{"compound": "bixbyite In2O3", "system": "selenium at the oxygen position (Se(O)), charge +1, spin 1/2, about C1 symmetry, nucleus: In with 5 O at 2.09 to 2.24 Å and 1 Se at 2.90 Å, 2.9 Å from the atom with the most spin", "method": "HSE06", "remark": "this charge is never the stable one; the sign means little, as η is near 1", "NQCC of ¹¹⁵In [MHz]": 137, "asymmetry of the EFG tensor": 0.91}
{"compound": "Ga1 In1 O4 Zn1", "space_group": "P2/m, No. 10", "system": "nitrogen–nitrogen defect pair (N(O)–N(O)), Ga and Zn ordered in rows, charge +2, spin 1, on the O site with 2 Ga and 2 Zn at a mean 1.99 Å and the O site with 3 In and 1 Zn at a mean 2.12 Å, about C1 symmetry, nucleus: In with 5 O at 2.08 to 2.31 Å and 1 N at 2.22 Å, 2.22 Å from the atom with the most spin", "method": "r²SCAN on HSE06 geometries", "remark": "the ground state is unsure", "NQCC of ¹¹⁵In [MHz]": 148, "atomic spin population (Voronoi partitioning) [electrons]": 0.038}
{"compound": "monoclinic HfO2", "space_group": "P21/c, No. 14", "system": "indium–nitrogen defect pair (In(Hf)–N(O)), charge +3, spin 1/2, on the O site with 3 Hf at a mean 2.08 Å, about C1 symmetry, nucleus: In with 6 O at 2.07 to 2.26 Å, part of the defect, 2.93 Å from the atom with the most spin", "method": "PBEsol on HSE06 geometries", "NQCC of ¹¹⁵In [MHz]": 135, "atomic spin population (Voronoi partitioning) [electrons]": 0.000}